Within r2SCAN shifted to the HSE06 gap, LiEuP4O12 (lithium europium tetraphosphate) [C2/c] is found to have a refractive index along the b axis at 589 nm of 1.58, a principal refractive index at 589 nm (58° from a) of 1.58 and a n (λ = 589 nm, E at 22° to c) of 1.63. Within r2SCAN shifted to the HSE06 gap, the potassium strontium zinc oxide K2SrZn2O4 [C2/m] is found to have a principal refractive index at 589 nm (19° from a) of 1.74, a refractive index along the b axis at 589 nm of 1.78 and a n (λ = 589 nm, E at 60° to c) of 1.86. Within r2SCAN+U+rVV10 shifted to the HSE06 gap, TlCuVCl5 [C2/c] is found to have a refractive index along the b axis at 589 nm of 2.36, a RI at 589 nm (close to the ab-plane normal) of 2.01 and a principal refractive index at 589 nm (4° from a) of 2.48. Within r2SCAN+rVV10 shifted to the HSE06 gap, the cesium magnesium bismuth antimonide Cs2Mg2BiSb [P4mm] is found to have an ordinary-ray index of refraction at a wavelength of 589 nm of 3.47 and a RI at 589 nm (along c) of 3.24. C14H15ClN2O2S [P-1] was studied in r2SCAN+rVV10 shifted to the HSE06 gap, where its n (λ = 589 nm, E at 42° to c) equals 1.75, its refractive index at 589 nm in a direction 42° from the b axis equals 1.83 and its principal refractive index at 589 nm (23° from a) equals 1.91. Within r2SCAN shifted to the HSE06 gap, the potassium iridium hydride K3Ir2H9 [P6_3/mmc] is found to have an ordinary-ray index of refraction at a wavelength of 589 nm of 1.78 and a RI at 589 nm (along c) of 1.99. Within r2SCAN+rVV10 shifted to the HSE06 gap, C10H14O5 [P-1] is found to have a n (λ = 589 nm, E at 37° to c) of 1.56, a refractive index at 589 nm in a direction 26° from the b axis of 1.65 and a principal refractive index at 589 nm (38° from a) of 1.82. Within r2SCAN shifted to the HSE06 gap, the gallium titanium vanadium selenide GaTiV3Se8 [R3m] is found to have an ordinary-ray index of refraction at a wavelength of 589 nm of 3.17 and a RI at 589 nm (along c) of 4.29. Within r2SCAN shifted to the HSE06 gap, the lithium scandium hafnium selenide Li3Sc3HfSe8 [R-3m] is found to have an ordinary-ray index of refraction at a wavelength of 589 nm of 3.18 and a RI at 589 nm (along c) of 2.72. Within r2SCAN+rVV10 shifted to the HSE06 gap, Na2UGeTe4 [P2/m] is found to have a n(589 nm, E ⊥ ab) of 2.96, an index of refraction for a-polarized light (589 nm) of 3.59 and a refractive index along the b axis at 589 nm of 3.90. Within r2SCAN+U shifted to the HSE06 gap, the barium iron chromium oxide BaFeCr2O8 [P-1] is found to have a principal refractive index at 589 nm (42° from a) of 0.95, a n (λ = 589 nm, E at 49° to c) of 1.59 and a refractive index at 589 nm in a direction 42° from the b axis of 2.12. Within r2SCAN+rVV10 shifted to the HSE06 gap, the potassium thulium tin chloride KTmSnCl6 [P312] is found to have an ordinary-ray index of refraction at a wavelength of 589 nm of 1.88 and a RI at 589 nm (along c) of 1.81. the barium iron niobium oxide Ba8FeNb6O24 [C2/m] was studied in r2SCAN+U shifted to the HSE06 gap, where its n (λ = 589 nm, E at 14° to c) equals 2.27, its refractive index at 589 nm in a direction 11° from the b axis equals 2.32 and its principal refractive index at 589 nm (18° from a) equals 2.34. Within r2SCAN+rVV10 shifted to the HSE06 gap, the thallium lead zirconium sulfide Tl2PbZrS4 [C2/c] is found to have a n (λ = 589 nm, E at 29° to c) of 3.37, a principal refractive index at 589 nm (10° from a) of 3.46 and a refractive index along the b axis at 589 nm of 3.47. AlTeBr [C2/m] was studied in r2SCAN+rVV10 shifted to the HSE06 gap, where its n (λ = 589 nm, E at 36° to c) equals 2.21, its principal refractive index at 589 nm (39° from a) equals 2.27 and its refractive index along the b axis at 589 nm equals 2.41. Within r2SCAN shifted to the HSE06 gap, Cs2Ba(SeO3)2 [R-3m] is found to have an ordinary-ray index of refraction at a wavelength of 589 nm of 1.79 and a RI at 589 nm (along c) of 1.67. K3CmSb2O6 [P-3m1] was studied in r2SCAN shifted to the HSE06 gap, where its ordinary-ray index of refraction at a wavelength of 589 nm equals 1.96 and its RI at 589 nm (along c) equals 1.87. Within r2SCAN shifted to the HSE06 gap + spin-orbit coupling, Bi14PdBr16 [P-1] is found to have a principal refractive index at 589 nm (41° from a) of 3.23, a n (λ = 589 nm, E at 30° to c) of 3.59 and a principal refractive index at 589 nm (49° from a) of 3.73. Within r2SCAN shifted to the HSE06 gap, Sr2CaIrO6 [I4/m] is found to have an ordinary-ray index of refraction at a wavelength of 589 nm of 2.74 and a RI at 589 nm (along c) of 2.96. C24H38N2O4 [P-1] was studied in r2SCAN+rVV10 shifted to the HSE06 gap, where its refractive index at 589 nm in a direction 43° from the b axis equals 1.54, its n (λ = 589 nm, E at 55° to c) equals 1.76 and its principal refractive index at 589 nm (32° from a) equals 1.90. the cesium promethium actinium sulfide Cs4PmAc3S8 [R-3m] was studied in r2SCAN+rVV10 shifted to the HSE06 gap, where its ordinary-ray index of refraction at a wavelength of 589 nm equals 2.21 and its RI at 589 nm (along c) equals 2.13. the thallium lanthanum iodide TlLaI [P-3m1] was studied in r2SCAN+rVV10 shifted to the HSE06 gap, where its ordinary-ray index of refraction at a wavelength of 589 nm equals 3.53 and its RI at 589 nm (along c) equals 3.59. Within r2SCAN shifted to the HSE06 gap, AgHgPO4 [Fdd2] is found to have an index of refraction for a-polarized light (589 nm) of 2.05, a refractive index along the b axis at 589 nm of 2.05 and a RI at 589 nm (along c) of 1.98. Within r2SCAN+rVV10 shifted to the HSE06 gap, Nb3SI3Br4 [P3m1] is found to have an ordinary-ray index of refraction at a wavelength of 589 nm of 2.64 and a RI at 589 nm (along c) of 2.99.